Task: estimate the GGA-PBEsol result for volume diffusion of Ar in fcc Rh (remark: the same calculation in r2SCAN missed its lab check).
Answer: vacancy-mediated migration barrier of substitutional Ar on Rh sites, as an Ar–vacancy pair 2.48 eV